formula & symmetry & method & result & experiment \\
\hline
Be$_{3}$TeSe$_{2}$ & Cc, no. 9 & r2SCAN+rVV10 & density 4.61 g cm⁻³; decomposition energy (negative if stable) 28 meV per atom; cohesive energy per atom 4.02 eV per atom & - \\
Dy$_{6}$Ni$_{16}$Al$_{7}$ & Fm$\bar{3}$m, no. 225 & DFT-r2SCAN & density 8.20 g cm⁻³; DOS(E$_{F}$) 0.73 per eV per atom & - \\
TiCoP & Pnma, no. 62 & DFT-r2SCAN & density 6.36 g cm⁻³; decomposition energy (negative if stable) -153 meV per atom; cohesive energy per atom 5.40 eV per atom; DOS(E$_{F}$) 0.17 per eV per atom & - \\
Bi$_{2}$Mn$_{3}$InO$_{11}$ & Pn$\bar{3}$, no. 201 & DFT-HSE06 & density 8.05 g cm⁻³; decomposition energy (negative if stable) 83 meV per atom & - \\
CuTi$_{3}$N$_{2}$ & P6$_{3}$/mmc, no. 194 & DFT-r2SCAN & density 5.69 g cm⁻³; decomposition energy (negative if stable) 100 meV per atom; cohesive energy per atom 5.88 eV per atom; DOS(E$_{F}$) 0.68 per eV per atom & - \\
Bi3CuO6 & P2/c & r2SCAN+U & density 8.56 g cm⁻³ & - \\
Sc$_{6}$Fe$_{2}$Al & Immm, no. 71 & DFT-r2SCAN & density 3.70 g cm⁻³; decomposition energy (negative if stable) 54 meV per atom; cohesive energy per atom 4.25 eV per atom; DOS(E$_{F}$) 0.77 per eV per atom & - \\
Hf2CoPb & P4/nmm & DFT-r2SCAN & density 12.29 g cm⁻³; cohesive energy per atom 5.20 eV per atom; DOS(E$_{F}$) 0.522 per eV per atom & - \\
BaSc$_{2}$RuGe & P4/nmm, no. 129 & DFT-r2SCAN & density 5.51 g cm⁻³; cohesive energy per atom 4.79 eV per atom; DOS(E$_{F}$) 0.061 per eV per atom & - \\
Ga$_{2}$HfSe$_{2}$S$_{2}$ & P$\bar{3}$m1, no. 164 & DFT-r2SCAN & density 5.18 g cm⁻³; decomposition energy (negative if stable) 6 meV per atom; cohesive energy per atom 4.45 eV per atom & - \\
Ca$_{8}$PbSn$_{3}$O$_{16}$ & P2/m, no. 10 & DFT-r2SCAN & density 5.12 g cm⁻³; decomposition energy (negative if stable) 1 meV per atom; cohesive energy per atom 5.31 eV per atom & - \\
tetragonal KNbO$_{3}$ & - & DFT-r2SCAN & density 4.60 g cm⁻³; decomposition energy (negative if stable) -63 meV per atom; cohesive energy per atom 5.94 eV per atom & KNbO3 (orthorhombic, Amm2): density 4.617 g/cm³ \\
Ti$_{2}$Cd$_{2}$B$_{3}$ & Cmcm, no. 63 & r2SCAN+rVV10 & density 6.70 g cm⁻³; decomposition energy (negative if stable) 74 meV per atom; cohesive energy per atom 5.16 eV per atom; DOS(E$_{F}$) 0.33 per eV per atom & - \\
Pb$_{8}$Tb$_{18}$CoI$_{18}$ & P$\bar{3}$m1, no. 164 & r2SCAN+rVV10 & density 7.27 g cm⁻³; decomposition energy (negative if stable) 30 meV per atom; DOS(E$_{F}$) 0.28 per eV per atom & - \\
Sc$_{2}$CSe & Fd$\bar{3}$m, no. 227 & DFT-r2SCAN & density 4.60 g cm⁻³; decomposition energy (negative if stable) 41 meV per atom; cohesive energy per atom 5.90 eV per atom; DOS(E$_{F}$) 0.05 per eV per atom & - \\
Ag$_{18}$TcOI$_{4}$F$_{16}$ & P2/m, no. 10 & DFT-r2SCAN & density 6.84 g cm⁻³; decomposition energy (negative if stable) 87 meV per atom; cohesive energy per atom 3.01 eV per atom & - \\